Simulation summary

DFT-HSE06 gives the F–Pt complex (F_i–Pt_Si) in diamond cubic silicon (space group Fd-3m) (charge 0, spin 1/2, about Cs symmetry, nucleus: Pt with 4 Si at 2.25 to 2.35 Å, part of the defect and with the most spin) (remark: transition-metal guests' couplings missed their lab check; sensitive to the k-mesh; the orbital term is left out, and may be large) an axial ¹⁹⁵Pt hyperfine coupling b (A∥ = a + 2b) of 281 MHz.